At the TM level, InGaSb in No. 194 shows a density of electronic states g(E) within roughly 0.4 eV on either side of the Fermi level of 0.356 states/eV per atom. According to r²SCAN, TiNiPt3 in No. 8 has a density of electronic states g(E) within roughly 0.4 eV on either side of the Fermi level of 1.142 states/eV per atom, a highest phonon frequency at q = 0 for the cell used in the calculation of 219.3 1/cm and a ΔE_mix vs. I4/m TiNi4 and I4/m TiPt4 of -45.99 meV atom⁻¹. According to TM, TaAu2Ga in No. 65 has a density of electronic states g(E) within roughly 0.4 eV on either side of the Fermi level of 0.480 states/eV per atom. According to WC, Hf3ZrTi2Au3Cu3 in No. 35 has a density of electronic states g(E) within roughly 0.4 eV on either side of the Fermi level of 0.561 states/eV per atom. At the HSE06 level, Ta2Ru3VN6 in P-6m2 (on the lattice of Ta2Nb3VN6) shows a density of electronic states g(E) within roughly 0.4 eV on either side of the Fermi level of 0.551 states/eV per atom. According to r2SCAN+D3(BJ)-ATM+SOC, Zr3Mo in No. 74 has a density of electronic states g(E) within roughly 0.4 eV on either side of the Fermi level of 1.156 states/eV per atom. At the AM05 level, MnFeAgAl3 in I4/mmm shows a density of electronic states g(E) within roughly 0.4 eV on either side of the Fermi level of 0.738 states/eV per atom, a DOS spin polarization near EF of -56.39 % and a largest local magnetic moment (spin contribution) of 1.814 μB. According to WC, Cd3Au3Ag2 in No. 12 has a density of electronic states g(E) within roughly 0.4 eV on either side of the Fermi level of 0.283 states/eV per atom. According to HSE06, B5N3As2 in No. 38 has a density of electronic states g(E) within roughly 0.4 eV on either side of the Fermi level of 0.111 states/eV per atom. According to mBEEF, La2AgF8 in No. 12 has a density of electronic states g(E) within roughly 0.4 eV on either side of the Fermi level of 0.248 states/eV per atom. At the BEEF-vdW level, CGe12Si3 in No. 156 shows a density of electronic states g(E) within roughly 0.4 eV on either side of the Fermi level of 0.074 states/eV per atom. According to r²SCAN, Co3Ni5 in No. 10 has a density of electronic states g(E) within roughly 0.4 eV on either side of the Fermi level of 0.927 states/eV per atom, a DOS spin polarization near EF of -70.58 % and a largest local magnetic moment (spin contribution) of 2.010 μB.